tetragonal Zr$_3$SiO$_8$ in I$\bar{4}$2m was studied in r²SCAN, at 0 K, by one route, where its spontaneous polarisation equals 0 μC/cm².

Ba2BiTaO6 in C2/m was studied in r²SCAN, at 0 K, by one route, where its spontaneous polarisation equals 0 μC/cm².

Within r²SCAN, at 0 K, by one route, monoclinic PbBiO(AsO$_4$) in C2/m is found to have a spontaneous polarisation of 0 μC/cm².